Computed values

Task: estimate the HSE06@PBE result for a 2D form of ordered InSe₀.₇₅S₀.₂₅ (Cm, no. 8) (1-layer) (remark: doubtful).
Answer: ionization energy 6.61 eV

Q: What does PBE give for the (112̄0) ordered Sn₀.₂₅Ge₀.₇₅ surface (R3m, no. 160) (slab thickness 8.5 Å, H-passivated)?
A: The ionization energy is 4.53 eV.